1. ReBe2 (P63/mmc): GGA-PBEsol (remark: not checked against measurements) aa component of the squared intraband plasma frequency, (ħω_p,aa)² 27.5 eV², cc component of the squared intraband plasma frequency, (ħω_p,cc)² 41.6 eV²
2. dissociation of ReO3(OH)⁻ into ReO2(OH)⁻ and O in the gas phase: ωB97M-V//ωB97X-D3(BJ) (remark: not checked against measurements) reaction energy for dissociation at 0 K 5.46 eV
3. Y–Ga co-doped polar o-phase Hf0.5Zr0.5O2 (Pca2_1) with Y on 6.25% and Ga on 6.25% of cation sites, compensated by vacancies on 3.12% of O sites, σ = 0, Hf14Zr14Y2Ga2O62 SQS (one configuration), homogeneous P reversal through Pbcm, O anions traversing the metal planes: DFT-LDA (remark: not checked against measurements) ferroelectric switching barrier 141.6 meV per formula unit, energy difference between the reversed and initial states at fixed dopant positions 48.4 meV per formula unit, P_s along c (ΔP/2) 72.4 μC cm⁻²
4. h-BN-like GaN with 25% B substitution on the cation sublattice, layers constrained to be planar, fully relaxed, single Ga36B12N48 SQS: HSE06 on r2SCAN+rVV10 geometries (remark: this method missed its lab check) computed energy gap (counting any defect levels) 3.39 eV
5. monoclinic Al3YN4 (Cm, no. 8), sodium substituting for aluminum, ordered-alloy cell, site 2a, N coordination number 4, mean interatomic distance to these N atoms 1.95 Å: G₀W₀@r2SCAN + r2SCAN relaxation energies (remark: the host's gap may be too narrow; not converged with the cell's size; not checked against measurements) trap level E_t − E_v (0/-1) 1.49 eV, trap level E_t − E_v (-1/-2) 1.35 eV
6. clean tungsten (110) surface, (tert-butylimido)tris(dimethylamido)tantalum adsorbed on a full inhibitor layer of (dimethylamino)trimethylsilane (bound by SiMe3(NMe2) → SiC5H14N* + ½ H2; 2.0 per nm²), less one molecule per cell,, 1.48 nm² of surface per supercell: r2SCAN+rVV10 d(N_ads–W_surf), shortest 2.06 Å, d(Ta_ads–W_surf), shortest 2.72 Å, z-position of the precursor Ta relative to the top heavy atom of the undisturbed layer -2.2 Å, sum of the Bader net atomic charges over the adsorbed molecule -0.88 e
7. gas-phase ion-pair formation e⁻ + SiMeEt → SiMe⁺ + C2H5⁻ + e⁻: ωB97M-V//ωB97X-D3(BJ) (remark: not checked against measurements) thermochemical threshold E_th(0 K) 10.07 eV
8. TaCl5* + AlH2* -> TaCl4* + AlH2Cl* on Al-terminated Al3Ta (110): rev-vdW-DF2 (remark: this method puts whole depositions too far uphill; the program warned about an electronic state) reaction energy for separately adsorbed reactants and products -1.50 eV
9. β-silicon nitride, yttrium substituting for silicon, charge state -1: r2SCAN meta-GGA (remark: such values missed their lab check) N 1s binding-energy shift from the defect-free crystal in the initial-state approximation (average of 2 atoms 2.1 Å from the defect center, 3rd highest shift of 3 distinct groups at that distance) -2.00 eV, N 1s BE(defective) − BE(pristine), initial state only, single atom, 2nd highest value of 3 kinds of site at 2.1 Å from the defect centre -1.87 eV, initial-state N 1s core-level binding-energy shift relative to the perfect crystal (single atom 2.1 Å from the defect center, highest value among 3 inequivalent sites at that distance) -1.71 eV, initial-state N 1s core-level shift ΔE_B with respect to the perfect crystal for the atom at 2.8 Å from the defect centre 0.02 eV, initial-state N 1s core-level shift ΔE_B with respect to the perfect crystal for the atom at 3.2 Å from the defect centre -0.16 eV, initial-state N 1s core-level shift ΔE_B with respect to the perfect crystal for the atom at 3.4 Å from the defect centre -0.26 eV
10. interstitial H in amorphous InGaZnO4, 168-atom sample no. 1, Fermi level at the conduction band minimum, against ½H2: HSE06 hybrid DFT (remark: a learned potential made the glass; not checked against measurements) E_f at the most stable site (q = +1) -1.08 eV, lowest formation energy over sites at charge -1, considering only hydride configurations at -1 0.53 eV
11. the reaction CCO* → CO* + C* on Mo(110): RPBE//rev-vdW-DF2 (remark: not checked against measurements) reaction energy for separately adsorbed reactants and products -0.23 eV
12. amorphous phase of In-Ga-Zn-O with 2:2:1 cation stoichiometry, H atom (neighbours Zn at 1.64 Å (which has 3 O), In at 1.93 Å (5 O); nearest O at 2.63 and 2.75 Å) at interstitial H (charge -1; as H on metal; nearest metals Zn at 1.6 Å, In at 1.9 Å, In at 3.0 Å, Zn at 3.3 Å and Zn at 3.3 Å): r2SCAN meta-GGA (remark: such values missed their lab check, which had only other elements; a learned potential made the glass; usually not the lowest form at this charge; includes a lasting rearrangement of the glass) electric quadrupole coupling constant C_Q of the ²H nucleus 0.056 MHz, quadrupolar asymmetry 0.42
13. layer of H adatoms on the (211) surface of Rh, slab area 1.07 × 10⁻¹⁴ cm² per cell: rev-vdW-DF2 mean formation energy per adsorbate at 0.9 per nm², against H2(g) -0.56 eV, mean formation energy per adsorbate at 5.6 per nm², against H2(g) -0.57 eV, mean formation energy per adsorbate at 9.4 per nm², against H2(g) -0.51 eV, mean formation energy per adsorbate at 11.2 per nm², against H2(g) -0.50 eV, mean formation energy per adsorbate at 13.1 per nm², against H2(g) -0.49 eV, mean formation energy per adsorbate at 16.9 per nm², against H2(g) -0.48 eV
14. splitting of surface-bound NH2 into surface-bound NH and one hydrogen adatom on the silicon/titanium-terminated (131) face of C54 TiSi2 (a-axis shortest, c-axis longest): rev-vdW-DF2 (remark: this method missed its lab check) activation energy from the adsorbed reactant 1.07 eV
15. bare Cu(111), reaction Hf(NMe2)4 → C8H23HfN4* + H* (by C-H scission; Hf(NMe2)4 = tetrakis(dimethylamido)hafnium) at a full inhibitor layer of (dimethylamino)dimethyl(octyl)silane (bound by SiMe2(nOct)(NMe2) → SiC12H28N* + ½ H2; 1.3 per nm²), 1.48 nm² cell: r2SCAN+rVV10 (remark: not checked against measurements; the inhibitors move aside, over an unknown barrier) ΔE_rxn (separated reactants → adsorbed products) 0.55 eV
16. CH3CCH_ads on nickel (111): rev-vdW-DF2 change in zero-point energy upon adsorption 0.03 eV, net adsorbate charge (Bader partitioning of the electron density) -0.54 e, work-function difference between the surface with and without the adsorbate, one adsorbate per 0.85 nm² -0.69 eV, largest harmonic frequency of the adsorbed species 2998 cm-1
17. the reaction IrCp(CO)* → Ir(CO)* + (Cp)* on Ir(111): r2SCAN+rVV10//rev-vdW-DF2 (remark: the same calculation in rev-vdW-DF2 missed its lab check) activation energy from the adsorbed reactant 0.50 eV
18. fifth intermediate in the aqueous cleavage of the Si-O bond of Si(NH2)2(OH)-OSiH3 (a cluster model of silicon oxynitride) by water (helped by H3PO4), 3 further explicit waters, etchant at 1 mol/L, associative path; at this point: adduct: B3LYP-D4/C-PCM Si–O_LG distance (LG: leaving group) 1.639 Å
19. gas-phase dissociative electron attachment e⁻ + SnHMe → SnH⁻ + CH3: PBE0-D3(BJ)//ωB97X-D3(BJ) (remark: not checked against measurements) thermochemical threshold E_th(0 K) 1.05 eV
20. gas-phase dissociative electron attachment e⁻ + TeCl(NMe2) → TeCl + NMe2⁻: PBE0-D3(BJ)//ωB97X-D3(BJ) (remark: not checked against measurements) thermochemical threshold E_th(0 K) 1.50 eV
21. near-interfacial H_i defect in an a-ZrO2/a-Al2O3 stack, 0.6 Å from interface 1 in a-Al2O3, bonded to 1 O for q = +1 and to 2 Zr for q = -1: HISS (remark: one site in one model; the same calculation in HSE06 missed its lab check) Hubbard U of the defect level, U_eff, with q = 0 as the middle charge state -3.41 eV
22. gas-phase dissociative electron attachment e⁻ + C7F8 → C7F7 (SMILES F[C](F)c1c(F)c(F)c(F)c(F)c1F) + F⁻, parent molecule: octafluorotoluene: PBE0-D3(BJ)//ωB97X-D3(BJ) (remark: not checked against measurements) thermochemical threshold E_th(0 K) 1.59 eV
23. amorphous SiO2 with 4.1 F per nm², ligand transfer F* + HCl → Cl* + HF, which hands Cl to a top Si atom (originally bonded to 3 O and 1 F), 1.45 nm² cell: rev-vdW-DF2//r2SCAN+rVV10 (remark: r2SCAN+rVV10 missed its lab check on barriers; one patch of a glass that a learned potential made) activation energy E_a, referenced to the adsorbed state 1.80 eV, transition-state energy relative to the separated reactants 1.55 eV, reverse barrier from the adsorbed products 1.27 eV, highest overall barrier between any state and a later state, with the desorption step counted 1.80 eV
24. cyclo[CH(SiCl)CHCHCHCH]* → cyclo[CH(Si)CHCHCHCH]* + Cl* on the Si-terminated (10-12) surface of NbSi2: optB88-vdW//rev-vdW-DF2 (remark: the same calculation in rev-vdW-DF2 missed its lab check; the barrier may be too low, as DFT didn't follow the whole path) activation energy from the adsorbed reactant 0.50 eV